First-principles data

Crystal, Method, Minimum adsorbate–surface N–Ru distance [Å], C–H bond length in the adsorbate [Å], C–N bond length in the adsorbate [Å], N–H bond length in the adsorbate [Å]
CH3NH adsorbed on Al/Ru-terminated RuAl(110), rev-vdW-DF2, 2.11, 1.10, 1.48, 1.03